| Formula | System | Theory | Remark | Softest optical mode frequency at q = 0 (negative if unstable) [cm-1] |
|---|---|---|---|---|
| chalcopyrite ZnSnSb2 | -0.8% [001] uniaxial strain | BLYP+D3 | doubtful: the differences between the cells may be largely numerical noise or rounding | 37.06 |